Crystal, System, Functional, Remark, ¹⁷O quadrupolar coupling constant C_Q [MHz]
reduced-density amorphous InGaZnO4 (ρ = 5.53 g cm⁻³), "O atom (bonded to 2 In and 1 Zn; 3.71 Å from the defect) at interstitial H (charge -1; as H on metal; nearest metals Zn at 1.8 Å, In at 1.9 Å, Zn at 2.5 Å, Ga at 2.8 Å and In at 3.1 Å)", LAK on r²SCAN geometries, such values missed their lab check; a learned potential made the glass; usually not the lowest form at this charge, 3.49